Computed values

crystal & space group & theory & bulk modulus [GPa] \\
\hline
monoclinic NiPt$_{3}$Ge$_{2}$Si$_{2}$ & Pm & SevenNet-0 (machine-learned potential) & 156 \\
Sr2MgReS6 & Fm-3m & MACE-MPA-0 (machine-learned potential) & 57 \\
K2BrI & P4/mmm & GGA-PBEsol & 13 \\
rhombohedral ZnMgSi$_{2}$O$_{6}$ & R3 & GGA-PBEsol & 202 \\